Simulation summary

When AgCrK<sub>4</sub>As<sub>3</sub> [No. 11] is calculated with r2SCAN+rVV10, the largest atomic magnetic moment is 3.30 Bohr magnetons, the net magnetization is 0.00 T and the energy of the lowest non-ferromagnetic order relative to the ferromagnetic state is -149 meV per magnetic atom.